{"formula": "Ne–Ag pair (neutral atoms, isolated)", "case": "lowest-energy spin-unrestricted solution found", "xc": "scalar-relativistic MP2", "remark": "unlike r2SCAN's", "net number of unpaired spins (0.35 Å apart)": 1}
{"formula": "m-HfO2", "case": "interstitial iron atom, charge +3, spin 3/2, about Ci symmetry, nucleus: Hf with 7 O at 2.02 to 2.24 Å and 1 Fe at 2.59 Å, 2.59 Å from the atom with the most spin, mean of 2 alike", "xc": "PBEsol on HSE06 geometries", "remark": "hardly checked against measurements for such a metal; the isotropic part lacks core polarization", "isotropic ¹⁷⁷Hf hyperfine coupling a [MHz]": -1.94, "axial ¹⁷⁷Hf hyperfine coupling b (A∥ = a + 2b) [MHz]": -0.27}